Calculated properties

orthorhombic Cu2CdSiS4 [No. 31], point defect Au_Si, substitution level 1/4 / r²SCAN / substitution energy 3.6 eV